DFT results

formula, symmetry, system, method, remark, result
Bi3SbTe6, "Cm, no. 8", -, LDA, doubtful: it includes the strain energy of another functional's geometry, formation enthalpy -0.18 eV atom⁻¹
KBe2BO3F2, "R32, no. 155", "neutral K vacancy (V_K), cell size N_atoms = 36", LDA, -, net magnetic moment of the simulation cell (spin only) 0.999 μ_B; maximum spin magnetic moment on a single atom 0.079 μ_B
CrB-type NiB, -, "(001) slab, d_slab = 10.4 Å", PBEsol, -, surface energy per unit area 2.82 J/m^2
delafossite AgInO2, R-3m, "(11-20) surface, 9.8 Å film", PET-OMat-S (machine-learned potential), -, surface energy per unit area 0.80 J/m^2
NaZnP, "P4/nmm, no. 129", "(100) slab, d_slab = 6.0 Å", PBEsol, -, computed smallest direct gap 0.462 eV
ordered Ge0.25Si0.75, "P3m1, no. 156", -, PBE, -, computed widest DOS gap near the Fermi level EF 0.628 eV; computed energy gap between occupied and unoccupied states 0.628 eV
ordered Mg0.75Hg0.25S0.75Se0.25, "Pm, no. 6", "neutral Hg vacancy (V_Hg), pure-element reservoirs, 32-atom supercell", revTPSS, doubtful: it includes the strain energy of another functional's geometry, formation enthalpy 1.85 eV
CdS, "P63mc, no. 186", "substitutional B impurity at the Cd site (B_Cd) (site 1 of 4), doped with 12.5% boron", PBE, -, average distance from the dopant site to its 4 nearest neighbors 2.470 Å; volume change per atom -2.414 %
SnSiO4, I41md, -, LDA, doubtful: it includes the strain energy of another functional's geometry, formation enthalpy -2.43 eV atom⁻¹
NbSiC2, "P63mc, no. 186", "(11-20) slab, d_slab = 4.8 Å", r2SCAN, -, E_vac − EF 4.00 eV
ordered Zr0.5Ti0.5O2, "P2/c, no. 13", "neutral Zr vacancy (V_Zr), pure-element reservoirs, 36-atom supercell", r2SCAN, doubtful: it includes the strain energy of another functional's geometry, formation enthalpy 15.44 eV
MgTiNi2Bi2, "R3m, no. 160", -, MACE-MPA-0 (machine-learned potential), -, GH 38.34 GPa; Hill-averaged Young's modulus 98.56 GPa; C11 128.6 GPa; C12 53.37 GPa; C13 50.86 GPa; C33 121.5 GPa